Computed values

WC run on Co (space group Fm-3m), no spin (remark: doubtful: it includes the strain energy of another functional's geometry) finished: total energy with respect to the ferromagnetically initialised solution = 123.5 meV per Co atom